Crystal & System & Method & Remark & Result \\
\hline
In$_2$O$_3$ in the amorphous phase & In atom (bonded to 6 O; 3.95 Å from the defect) at an O vacancy (charge 0; the missing O was bonded to 4 In; nearest metals In at 1.9 Å, In at 2.0 Å, In at 2.4 Å, In at 2.5 Å and In at 3.6 Å) & LAK on r²SCAN geometries & such values missed their lab check, which had only other elements; a learned potential made the glass; it may ionize in a larger cell & ¹¹⁵In quadrupolar coupling constant C_Q -98 MHz \\
In-Ga-O in the amorphous phase (In:Ga at. ratio 2:1) & In atom (bonded to 5 O; 3.85 Å from the defect) at an O vacancy holding one H (charge -1; as H on metal; the missing O was bonded to 2 In and 1 Ga; nearest metals Ga at 1.9 Å, In at 2.1 Å, In at 2.3 Å, In at 3.2 Å and Ga at 3.3 Å) & HSE06 on r²SCAN geometries & such values missed their lab check, which had only other elements; a learned potential made the glass; metals trap two of the electrons, and in HSE06 such forms are almost never as stable as charge +1 & ¹¹⁵In quadrupolar coupling constant C_Q -364 MHz \\
amorphous In-Ga-Zn oxide (In:Ga:Zn = 5:1:3) & In atom (bonded to 6 O; 3.59 Å from the defect) at an O vacancy with one H 3.8 Å away (charge -1; as H on metal; the missing O was bonded to 1 Ga and 2 Zn; the metals nearest to the vacant site are In at 1.6 Å, In at 1.8 Å, Zn at 1.9 Å, Zn at 3.5 Å and In at 3.6 Å) & HSE06 on r²SCAN geometries & such values missed their lab check, which had only other elements; a learned potential made the glass; it may ionize in a larger cell; metals trap two of the electrons, and in HSE06 such forms are almost never as stable as charge +1 & ¹¹⁵In quadrupolar coupling constant C_Q -237 MHz \\
amorphous InGaZnO_x (In/Ga/Zn molar ratio 3/1/2) & In atom (bonded to 5 O; 3.87 Å from the defect) at interstitial H (charge +1; as a hydroxyl; nearest metals Zn at 2.4 Å, In at 2.5 Å, Zn at 2.7 Å, In at 2.8 Å and Ga at 2.8 Å) & r²SCAN & such values missed their lab check, which had only other elements; a learned potential made the glass & ¹¹⁵In quadrupolar coupling constant C_Q -124 MHz; quadrupolar asymmetry 0.56 \\
amorphous In-Ga-Zn oxide (In:Ga:Zn = 2:1:3) & In atom (bonded to 5 O; to 6 O without the defect; 2.55 Å from the defect) at an O vacancy holding one H (charge +1; as H on metal; the missing O was bonded to 3 In and 1 Zn; nearest metals In at 2.0 Å, Zn at 2.3 Å, In at 2.4 Å, In at 2.5 Å and Zn at 2.8 Å) & HSE06 on r²SCAN geometries & such values missed their lab check, which had only other elements; a learned potential made the glass & ¹¹⁵In quadrupolar coupling constant C_Q 262 MHz \\
amorphous InGaZnO_x (In/Ga/Zn molar ratio 2/1/2) & In atom (bonded to 5 O; 2.79 Å from the defect) at interstitial H (charge -1; as a hydroxyl; nearest metals Zn at 2.5 Å, In at 2.7 Å, In at 2.8 Å, In at 3.0 Å and Zn at 3.1 Å) & r²SCAN & such values missed their lab check, which had only other elements; a learned potential made the glass; metals trap two of the electrons, and in HSE06 such forms are almost never as stable as charge +1; includes a lasting rearrangement of the glass & ¹¹⁵In quadrupolar coupling constant C_Q 287 MHz; quadrupolar asymmetry 0.43 \\
amorphous InGaZnO_x (In/Ga/Zn molar ratio 2/3/1) & In atom (bonded to 6 O; 2.77 Å from the defect) at interstitial H (charge -1; as a hydroxyl; nearest metals Ga at 2.3 Å, Ga at 2.4 Å, In at 2.7 Å, In at 2.8 Å and In at 3.0 Å) & HSE06 on r²SCAN geometries & such values missed their lab check, which had only other elements; a learned potential made the glass; metals trap two of the electrons, and in HSE06 such forms are almost never as stable as charge +1; includes a lasting rearrangement of the glass & ¹¹⁵In quadrupolar coupling constant C_Q -204 MHz \\
In-Zn-O in the amorphous phase (In:Zn at. ratio 5:1) & In atom (with a share of the trapped electrons; neighbours O at 2.09, 2.10, 2.12 and 2.22 Å; nearest metal In at 2.90 Å; 1.9 Å from the defect) at an O vacancy (charge 0; the missing O was bonded to 4 In; nearest metals In at 1.9 Å, In at 1.9 Å, In at 2.3 Å, In at 2.4 Å and In at 3.8 Å) & r²SCAN & such values missed their lab check, which had only other elements; a learned potential made the glass; it may ionize in a larger cell & ¹¹⁵In quadrupolar coupling constant C_Q -79 MHz; quadrupolar asymmetry 0.81 \\
amorphous InGaZnO$_4$ quenched at 3 K/ps & In atom (bonded to 5 O at 2.05 to 2.37 Å), defect-free, melt-quenched sample 6 & r²SCAN with semicore states & such values missed their lab check, which had only other elements; a learned potential made the glass & ¹¹⁵In quadrupolar coupling constant C_Q -280 MHz \\
amorphous In-Ga-Zn oxide (In:Ga:Zn = 3:1:1) & In atom (bonded to 6 O; to 5 O without the defect; 3.85 Å from the defect) at an O vacancy (charge 0; the missing O was bonded to 2 In and 2 Zn; nearest metals In at 1.6 Å, In at 1.8 Å, Zn at 2.3 Å, Zn at 2.5 Å and Zn at 3.2 Å) & LAK on r²SCAN geometries & such values missed their lab check, which had only other elements; a learned potential made the glass; includes a lasting rearrangement of the glass & ¹¹⁵In quadrupolar coupling constant C_Q 285 MHz \\
amorphous In-Zn oxide (In:Zn = 1:2) & In atom (bonded to 5 O; 3.14 Å from the defect) at interstitial H (charge -1; as a hydroxyl; nearest metals Zn at 2.4 Å, Zn at 2.5 Å, In at 2.9 Å, Zn at 3.0 Å and In at 3.1 Å) & LAK on r²SCAN geometries & such values missed their lab check, which had only other elements; a learned potential made the glass; it may ionize in a larger cell; metals trap two of the electrons, and in HSE06 such forms are almost never as stable as charge +1; includes a lasting rearrangement of the glass & ¹¹⁵In quadrupolar coupling constant C_Q 241 MHz \\
In-Ga-O in the amorphous phase (In:Ga at. ratio 1:1) & In atom (with a share of the trapped electrons; neighbours O at 2.11, 2.19 and 2.24 Å; nearest metal Ga at 2.62 Å; 1.77 Å from the defect) at an O vacancy holding one H (charge -1; as H on metal; the missing O was bonded to 2 In and 1 Ga; nearest metals Ga at 1.5 Å, In at 1.8 Å, In at 2.3 Å, Ga at 3.0 Å and Ga at 3.3 Å) & HSE06 on r²SCAN geometries & such values missed their lab check, which had only other elements; a learned potential made the glass; it may ionize in a larger cell; metals trap two of the electrons, and in HSE06 such forms are almost never as stable as charge +1 & ¹¹⁵In quadrupolar coupling constant C_Q -345 MHz; quadrupolar asymmetry 0.40 \\